zircon (ZrSiO₄) by r²SCAN => B0 227 GPa [experiment: bulk modulus = 227 GPa (zircon, single crystal, 298 K, assumed K' of 6.5; data considered anomalous, high-pressure X-ray diffraction)]
KNaLiAg3P2 [R3m] by HLE17 => calculated electronic band gap 1.38 eV
SrIrRhO6 [P312] by r²SCAN => D(E) averaged from about 0.4 eV below to about 0.4 eV above EF 0.533 states/eV per atom, spin polarization near the Fermi level 23.97 %, largest on-site spin moment 0.999 μ_B
Co2 Fe1 Ga1 [Fm-3m] by HSE => B0 99 GPa